GGA-PBEsol predicts that Ag3ScCa2 [No. 123] has a K0 of 54 GPa. HSE predicts that the (100) surface of In2CdGeAs4 [No. 121] (9.0 Å slab) has a calculated band-gap energy of 0.90 eV. r²SCAN+D3(BJ) predicts that ordered MoS1.2Se0.8 [No. 8] has a lattice parameter a of 12.79 Å, a unit cell dimension b of 3.224 Å, a unit cell dimension c of 14.45 Å, a ρ of 5.773 g cm⁻³, a mean nearest-neighbor separation of 2.429 Å and an angle β between the conventional lattice vectors a and c of 107.4 deg. GGA-PBEsol predicts that Ru2MoV5C2N2 [No. 5] has a DOS within ~0.4 eV of EF of 0.673 states/eV per atom and an energy of mixing ΔE_mix (reference states: Mo3RuCN and V3RuCN, both in space group Imm2) of -1.991 meV atom⁻¹. DFT-LDA gives the (100) surface of Cs2Te3 [No. 71] (8.8 Å slab) a conduction band minimum below the vacuum level of 3.09 eV. HSE predicts that the (10-10) surface of BiAgCa [No. 186] (4.2 Å slab) has a conduction band minimum below the vacuum level of 3.34 eV. HSE predicts that RhIr4Nb5 [No. 123] (remark: doubtful: it includes the strain energy of another functional's geometry) has an E_form of -0.63 eV atom⁻¹. HSE gives neutral antisite Sn on the Au sublattice (Sn_Au) in SnZnAu2Sr [No. 119] (simulation box of 25 atoms) a DOS within ~0.4 eV of EF of 0.351 states/eV per atom. TM gives Ti2GeN [No. 166] a DOS within ~0.4 eV of EF of 0.672 states/eV per atom. r²SCAN predicts that the (110) surface of In2NiPd [No. 225] (6.8 Å slab) has a DOS within ~0.2 eV of EF of 0.566 states/eV per atom. HSE predicts that the (11-20) surface of Al4Cu2Ni3Pt [No. 156] (4.0 Å slab) has an electron work function of 4.58 eV. GGA-PBEsol predicts that CoNbAs [No. 62] has an atomic volume of 13.6 Å³/atom.